Computed values

At the r²SCAN level, the lithium dysprosium sulfide Li7DyS5 (P3m1, no. 156) (remark: 4f moments left out) shows a magnetic moment of 0.00 μB per atom.

According to r2SCAN+U, CsMgFeF6 (Imma) has a magnetic moment of 0.00 μB per atom.

At the r²SCAN level, the yttrium rhodium telluride YRhTe (F-43m, no. 216) shows a magnetic moment of 0.00 μB per atom.

According to r2SCAN+U, the manganese tungsten oxide MnWO4 (C2, no. 5) has a magnetic moment of 0.00 μB per atom.

According to r²SCAN, the manganese boride MnB (I4_1/amd, no. 141) has a magnetic moment of 1.09 μB per atom. As measured, MnB (Pnma) has a saturation moment per atom of 0.96 μB (extrapolated to 0 K).

At the r2SCAN+U level, Cu3CrF12 (C2/c) shows a magnetic moment of 0.00 μB per atom.

At the r²SCAN level, the magnesium hafnium sulfide MgHf4S5 (P6_3/mmc, no. 194) shows a magnetic moment of 0.00 μB per atom.

At the r²SCAN level, Li2LuAuCl6 (P-1) shows a magnetic moment of 0.00 μB per atom.

At the r²SCAN level, the europium tungsten boride EuWB4 (Cmmm, no. 65) shows a magnetic moment of 1.01 μB per atom.

At the r2SCAN+rVV10 level, Cs2SnTeS2 (C2/m, no. 12) shows a magnetic moment of 0.00 μB per atom.

According to HSEsol, the cesium rubidium iodide Cs2RbI3 (P6_3/mcm, no. 193) has a magnetic moment of 0.00 μB per atom.

At the r²SCAN level, the palladium thallium sulfide Pd3Tl3S2 (P-3m1, no. 164) shows a magnetic moment of 0.00 μB per atom.

At the GGA-PBE level, the vanadium palladium hydride V3Pd2H3 (I4/mmm, no. 139) shows a magnetic moment of 0.00 μB per atom.

At the GGA-PBE level, Sc2Pt3Si2 (Pbam) shows a magnetic moment of 0.00 μB per atom.

At the r²SCAN level, intermetallic La3Ru4Sn4 (I-43m, no. 217) shows a magnetic moment of 0.00 μB per atom.

According to rev-vdW-DF2, As2TeSe2 (C2/m, no. 12) has a magnetic moment of 0.00 μB per atom.